Simulation summary

crystal & space group & case & method & result \\
\hline
CeThCN & P4/mmm & - & r2SCAN & D_calc 9.19 g/cm³; signed distance to the hull of all other phases (positive above) 29 meV per atom; atomization energy per atom 6.61 eV per atom; N(E_F) 0.83 per eV per atom \\
In2Hf5N3 & #166 & - & r2SCAN & D_calc 12.33 g/cm³; signed distance to the hull of all other phases (positive above) 16 meV per atom; atomization energy per atom 6.37 eV per atom; N(E_F) 0.34 per eV per atom \\
Cu7In8GeTe16 & I-4 & no spin & HSEsol & D_calc 5.93 g/cm³ \\
ZnBe3Te4 & #121 & - & r2SCAN+rVV10 & D_calc 5.27 g/cm³; signed distance to the hull of all other phases (positive above) 10 meV per atom; atomization energy per atom 3.39 eV per atom \\
Ca3CuZr4(AsO4)8 & #42 & - & B3LYP & D_calc 4.64 g/cm³; signed distance to the hull of all other phases (positive above) 56 meV per atom \\
Mg3Ag4In & #166 & - & r2SCAN & D_calc 6.99 g/cm³; signed distance to the hull of all other phases (positive above) 0 meV per atom; atomization energy per atom 2.56 eV per atom; N(E_F) 0.24 per eV per atom \\
Ni3SiH & #221 & - & r2SCAN & D_calc 7.72 g/cm³; atomization energy per atom 4.50 eV per atom; N(E_F) 0.719 per eV per atom \\
ZrNb5C6 & #12 & - & r2SCAN & D_calc 7.55 g/cm³; signed distance to the hull of all other phases (positive above) 9 meV per atom; atomization energy per atom 7.66 eV per atom; N(E_F) 0.34 per eV per atom \\